Task: estimate the r2SCAN result for Zr3Se2S2 (C2/m).
Answer: density 5.59 g/cm³, energy above competing phases 36 meV/atom and states at Fermi level 0.44 per eV per atom